crystal & space group & system & method & remark & result \\
\hline
LaFe$_{2}$Ge$_{2}$(100) surface & I4/mmm & 8.2 Å thick layer & PBEsol & doubtful & surface formation energy 1.90 J m-2 \\
SnWS$_{2}$Se$_{2}$ & - & 2D form & PBE & doubtful & density of states within about 0.4 eV of the Fermi energy 0.341 states/eV per atom \\
GeSi5 & Cm & As substituting for Si (site 1 of 10), 1 in 30 & LAK & - & computed largest gap near E$_{F}$ 0.700 eV; computed electronic gap between occupied and empty levels 0.000 eV \\
ZnCdRh$_{4}$O$_{8}$ & F-43m & neutral O-site vacancy (next to 1 Cd and 3 Rh), 28-site supercell, all Δμ = 0 relative to the elemental phases & SevenNet-0 (machine-learned potential) & - & defect formation enthalpy ΔH$_{f}$ 2.62 eV \\
AuCu3-type LaPb$_{3}$(111) surface & - & 8.6 Å thick layer & revPBE & - & surface formation energy 0.41 J m-2 \\
Y$_{2}$RhZn & P4/mmm & neutral Rh-site vacancy, 32-site supercell, all Δμ = 0 relative to the elemental phases & PBE & - & defect formation enthalpy ΔH$_{f}$ 1.88 eV \\
FeCoNi & P3m1 & - & PBEsol & - & average volume per atom 10.7 Å3/atom \\
CoPtSi$_{2}$(001) surface & P2$_{1}$ & 14.4 Å thick layer & PBE & - & density of states within about 0.2 eV of the Fermi energy 0.358 states/eV per atom \\
Li$_{4}$AgCuSb$_{2}$(11-20) surface & R3m & 11.5 Å thick layer & r2SCAN+D4 & - & electron affinity 3.13 eV \\
GeSnO$_{4}$ & P2$_{1}$/c & - & PBE & - & computed minimum direct energy gap 0.773 eV \\
Hf5ScFeSb2 & Amm2 & - & PBEsol & - & density of states within about 0.4 eV of the Fermi energy 0.769 states/eV per atom; mixing enthalpy with respect to P-62m Sc$_{6}$FeSb$_{2}$ and P-62m Hf$_{6}$FeSb$_{2}$ 33.91 meV per atom \\
HfCoNiSi$_{2}$(010) surface & C2/m & 3.7 Å thick layer & PBEsol & - & surface formation energy 2.41 J m-2 \\